Calculated properties

Crystal	Space group	Functional	Bulk modulus B0 [GPa]
Zn2OS	I-42d	DFT-PBEsol	106
IrV11	Immm	SevenNet-0 (machine-learned potential)	211
Cu2AgPd3	P-3m1	PET-OMAD-S (machine-learned potential)	164
potassium hexabromoiridate(IV)	Fm-3m	MACE-MPA-0 (machine-learned potential)	11